MnV5O12 (C2) by r2SCAN+U -> hole mass 6° off the a-axis 1.5 m0, effective mass of holes in the b direction 2.0 m0, hole effective mass mh* at 6° from the (001) normal 15 m0
AgCu5S4 (Pmmn) by r2SCAN meta-GGA -> Vzz at the Ag nucleus 1.52 ×10²¹ V/m², EFG asymmetry parameter η at the Ag site 0.47
HfNiP (P-6m2) by r2SCAN meta-GGA -> L* (CIELAB colour) 69, CIELAB red-green coordinate a* 3, yellowness (b*) -4, CIELAB chroma C* 4
C11H14Ag2I3NS2 (P-1) by r2SCAN+rVV10 -> energy separation between the two highest valence bands 0.04 eV
BiInTe3 (P21/m) by r2SCAN+rVV10 -> mean Bader charge on bismuth atoms 0.82 e, mean Bader charge on indium atoms 0.81 e, mean Bader charge on tellurium atoms -0.54 e
YbCuGe (P63/mmc) by r2SCAN meta-GGA -> Yb 5d electron count per atom (filled states) 2.0, occupied Yb 5d band centre relative to EF -3.40 eV, Yb 4f electron count per atom (filled states) 13.6, occupied Yb 4f band centre relative to EF -0.73 eV, Cu 3d electron count per atom (filled states) 9.7, occupied Cu 3d band centre relative to EF -3.14 eV
Sr2CuCoN2 (Pmmm) by r2SCAN meta-GGA -> calculated density 5.27 g/cm³
Mg3RuPd2Sn3 (P-62m) by r2SCAN meta-GGA -> Im ε_inter at ħω = 0.5 eV 75, Im ε_inter at ħω = 0.75 eV 43, Im ε_inter at ħω = 1 eV 23, Im ε_inter at ħω = 1.25 eV 22, Im ε_inter at ħω = 1.5 eV 22, Im ε_inter at ħω = 2 eV 12
Ag2HgCdF8 (F222) by r2SCAN meta-GGA -> effective mass of holes in the c direction 3.4 m0, effective mass of holes in the a direction 3.9 m0, effective mass of holes in the b direction 25 m0
Ca3Ga2Si (Pnma) by r2SCAN meta-GGA -> shortest Ga–Si bond length 2.49 Å, shortest Ca–Si bond length 3.00 Å, shortest Ca–Ga bond length 3.10 Å
Y2PtAg (Pmc21) by r2SCAN meta-GGA -> unscreened Drude plasma energy 3.29 eV, minimum Drude plasma frequency over polarization directions 2.84 eV, lowest plasmon energy 11.99 eV, LSPR quality factor −ε′/ε″ (λ = 633 nm) 0.37, solar energy absorption of an opaque layer 41 %, luminous transmittance T_lum for a 10 nm thin film 39 %
Ca3MgRh (C2/m) by r2SCAN meta-GGA -> Im ε_inter at ħω = 3 eV 4.8, Im ε_inter at ħω = 5 eV 4.3
NbP2O7 (Pca21) by HSE06 hybrid DFT -> max. abs. magnetic moment per Nb atom (within atomic spheres) 0.48 μ_B
L21 TiMnCo2 by r2SCAN meta-GGA -> Ti 3d partial density of states at the Fermi level per eV per Ti atom 0.42, Mn 3d partial density of states at the Fermi level per eV per Mn atom 0.26, Co 3d partial density of states at the Fermi level per eV per Co atom 0.13
Ca8Ag2In (Cm) by r2SCAN meta-GGA -> mean Bader charge on calcium atoms 1.16 e, mean Bader charge on silver atoms -3.07 e, mean Bader charge on indium atoms -3.14 e
RhPd4Au (C2/m) by r2SCAN meta-GGA -> NN Rh–Rh separation 2.70 Å, NN Pd–Pd separation 2.72 Å, shortest Pd–Au bond length 2.77 Å